At the HSE06-D3(BJ)//r²SCAN+rVV10 level, the ligand transfer O* + COF2 → O-COF* + F*, which hands F to a top Zn atom (originally bonded to 3 O) on bare wz-ZnO(10-10) (periodic surface cell, 1.34 nm² in area) (remark: not checked against measurements) shows an E_ads before reaction (negative = bound) of -1.41 eV and a reaction energy referenced to the separated reactants of -2.25 eV.